Fe-Ir-Pt compound FeIr2Pt, slab model of the (100) surface, ca. 8 Å thick, outermost iron exchanged for manganese / r²SCAN / electronic density of states near the Fermi level (within about 0.2 eV): 0.819 states/eV per atom / spin polarisation in the vicinity of the Fermi level: -5.27 % / max. atomic spin moment m_s: 3.980 Bohr magnetons
RuPt2 (I4/mmm), (001) surface, 17.5 Å film / rev-vdW-DF2 / electronic density of states near the Fermi level (within about 0.2 eV): 1.360 states/eV per atom
Mg-Hf-Bi compound MgHfBi (P4/nmm), (100) surface, t_film = 6.5 Å / PBEsol / electronic density of states near the Fermi level (within about 0.2 eV): 0.745 states/eV per atom
Ru-Co-Ni compound Ru3CoNi2 (Cm) / BEEF-vdW / electronic density of states near the Fermi level (within about 0.2 eV): 1.093 states/eV per atom
Ti-Nb compound TiNb (I4/mmm), (110) surface, t_film = 11.4 Å / vdW-DF2 / electronic density of states near the Fermi level (within about 0.2 eV): 1.530 states/eV per atom
Mg-Pd-Ga compound MgPd6Ga8, slab model of the (10-11) surface, with a thickness of about 12 Å, orientation given in the ordered crystal's own axes / mBEEF / electronic density of states near the Fermi level (within about 0.2 eV): 0.287 states/eV per atom
Ru-Pt-Ni-Al compound Ru2PtNiAl4 (P4/mmm), (110) surface, t_film = 4.3 Å / HSE12 (remark: doubtful) / electronic density of states near the Fermi level (within about 0.2 eV): 0.453 states/eV per atom
Sr-Ca-Ag compound Sr2CaAg3 (P-3m1), (10-10) surface, t_film = 9.3 Å / HSE06 / electronic density of states near the Fermi level (within about 0.2 eV): 0.580 states/eV per atom
Ca2LaY (P4mm), (110) surface, 10.5 Å film / HSE12s+SOC / electronic density of states near the Fermi level (within about 0.2 eV): 1.170 states/eV per atom
Hf-Ru-Zn compound Hf2RuZn (P4/mmm), (110) surface, t_film = 6.8 Å / HSE06 (remark: doubtful) / electronic density of states near the Fermi level (within about 0.2 eV): 0.544 states/eV per atom
Nb-V-Mo compound NbV6Mo2, slab model of the (001) surface, about 9 Å thick, orientation given in the ordered crystal's axes, with titanium in place of the outermost vanadium / PBEsol / electronic density of states near the Fermi level (within about 0.2 eV): 1.270 states/eV per atom
IrCo (I41/amd) / TM / electronic density of states near the Fermi level (within about 0.2 eV): 1.157 states/eV per atom / average Fermi velocity: 3.789 10⁵ m/s / spin polarisation in the vicinity of the Fermi level: -12.39 % / max. atomic spin moment m_s: 1.040 Bohr magnetons
Nb3MoRu2 (Cmmm), (010) surface, 13.4 Å film / HISS / electronic density of states near the Fermi level (within about 0.2 eV): 0.473 states/eV per atom
vanadium molybdenum phosphide VMoP2 (P-3m1), (10-10) surface, t_film = 5.4 Å / vdW-DF3-opt1 / electronic density of states near the Fermi level (within about 0.2 eV): 0.696 states/eV per atom
Rh-Pt-Zn compound RhPt2Zn3 (P4/mmm), (101) surface, t_film = 11.4 Å / r²SCAN / electronic density of states near the Fermi level (within about 0.2 eV): 0.344 states/eV per atom
Mg-Zr-Rh-Zn compound MgZrRhZn (F-43m) / WC / electronic density of states near the Fermi level (within about 0.2 eV): 0.712 states/eV per atom / average Fermi velocity: 4.130 10⁵ m/s
Ru-Rh compound RuRh4 (I4/m) / HSE06 / electronic density of states near the Fermi level (within about 0.2 eV): 0.941 states/eV per atom
Sr-Ir-In compound SrIrIn2, slab model of the (001) surface, ca. 8 Å thick, outermost indium exchanged for gallium / rMS-RPBEl / electronic density of states near the Fermi level (within about 0.2 eV): 0.453 states/eV per atom
Y-Rh-Bi compound YRhBi2 (P4/nmm), (100) surface, t_film = 6.8 Å / r2SCAN+SOC / electronic density of states near the Fermi level (within about 0.2 eV): 0.479 states/eV per atom
Zr3Au2Zn4 (C2/m), (001) surface, 21.0 Å film / HISS / electronic density of states near the Fermi level (within about 0.2 eV): 0.570 states/eV per atom
Ti2RuRh (Fm-3m), (110) surface, 10.8 Å film / HSE06 / electronic density of states near the Fermi level (within about 0.2 eV): 0.418 states/eV per atom
Au-Ag-Zn compound Au3AgZn4 (R-3m), (11-20) surface, t_film = 11.0 Å / WC (remark: doubtful) / electronic density of states near the Fermi level (within about 0.2 eV): 0.324 states/eV per atom
Ag-Cu-Zn compound AgCu4Zn5 (P4/mmm), (110) surface, t_film = 6.0 Å / HSE06 / electronic density of states near the Fermi level (within about 0.2 eV): 0.264 states/eV per atom
Ti-Cr compound Ti7Cr6 (R-3m), (10-11) surface, t_film = 4.1 Å / r²SCAN / electronic density of states near the Fermi level (within about 0.2 eV): 1.478 states/eV per atom
VMo, (001) film, about 12 Å thick ({100} on the underlying cubic axes), with Cr for the outermost Mo / LDA / electronic density of states near the Fermi level (within about 0.2 eV): 0.969 states/eV per atom / spin polarisation in the vicinity of the Fermi level: 27.09 % / max. atomic spin moment m_s: 1.545 Bohr magnetons
Pt-Au-Cu compound Pt4AuCu (P4/mmm), (110) surface, t_film = 9.8 Å / PBEsol / electronic density of states near the Fermi level (within about 0.2 eV): 1.276 states/eV per atom
Ca2RhAl (R3m), (11-20) surface, 8.4 Å film / MVS (remark: doubtful) / electronic density of states near the Fermi level (within about 0.2 eV): 0.614 states/eV per atom
Pt-Sn compound Pt7Sn3 (C2/m), (100) surface, t_film = 7.6 Å / r2SCAN+SOC / electronic density of states near the Fermi level (within about 0.2 eV): 0.475 states/eV per atom
magnesium bismuth nitride Mg4Bi2N (I4/mmm) / MVS / electronic density of states near the Fermi level (within about 0.2 eV): 0.363 states/eV per atom
Sc-Zr-Ru-Ir compound ScZrRuIr (F-43m), (110) surface, t_film = 9.1 Å / PBEsol (remark: doubtful) / electronic density of states near the Fermi level (within about 0.2 eV): 0.690 states/eV per atom
Ti-Cr-Zn compound Ti2CrZn (P4/mmm), (110) surface, t_film = 10.8 Å / r²SCAN / electronic density of states near the Fermi level (within about 0.2 eV): 1.196 states/eV per atom
barium zinc silicide BaZn2Si2 (I4/mmm), (100) surface, t_film = 4.4 Å / PBEsol+D3 / electronic density of states near the Fermi level (within about 0.2 eV): 0.382 states/eV per atom